Q: What does r²SCAN give for Ga3Sr2Ge (Pmm2)?
A: The nearest-neighbour spacing d(Ga–Ga) is 2.44 Å, the nearest-neighbour Ga–Ge distance is 2.49 Å, the nearest-neighbour Sr–Ga distance is 3.41 Å and the nearest-neighbour Sr–Ge distance is 3.42 Å.